Calculated properties

| formula | symmetry | functional | remark | near-Fermi-level density of states (DOS, window half-width ≈ 0.2 eV) [states/eV per atom] | mean carrier speed at the Fermi energy [10⁵ m/s] |
|---|---|---|---|---|---|
| Te | C2/m | PBE+rVV10L | doubtful: the k-mesh, or the interpolation on it, may be too coarse | 0.403 | 8.442 |